Computed values

- U-Pd-Pt-Au compound U4PdPt3Au16 (#215): SevenNet-0 (machine-learned potential) energy of formation -0.12 eV/atom
- hafnium zirconium gallium antimonide (Hf3Zr3GaSb2) (#189): PET-OMat-S (machine-learned potential) energy of formation -0.57 eV/atom